Fe3(SO4)2(OH)5·2H2O (space group No. 1) | hybrid DFT (HSE06) | magnitude of the largest Fe magnetic moment within atomic spheres 4.07 μ_B
C6H6CuN8O4 (space group No. 14) | hybrid DFT (HSE06) | magnitude of the largest Cu magnetic moment within atomic spheres 0.73 μ_B
LiInWF6 (space group C2/c) | hybrid DFT (HSE06) | magnitude of the largest W magnetic moment within atomic spheres 0.92 μ_B
Na2YMoF8 (space group P2/m) | hybrid DFT (HSE06) | magnitude of the largest Mo magnetic moment within atomic spheres 1.74 μ_B
FrPoF6 (space group R-3m) | hybrid DFT (HSE06) | magnitude of the largest F magnetic moment within atomic spheres 0.14 μ_B | magnitude of the largest Po magnetic moment within atomic spheres 0.11 μ_B
SrGaUO5 (space group No. 15) | hybrid DFT (HSE06) | magnitude of the largest U magnetic moment within atomic spheres 0.88 μ_B
CrF5 (chromium(V) fluoride) (space group No. 62) | hybrid DFT (HSE06) | magnitude of the largest Cr magnetic moment within atomic spheres 0.83 μ_B
GeVF5 (space group No. 15) | hybrid DFT (HSE06) | magnitude of the largest V magnetic moment within atomic spheres 1.52 μ_B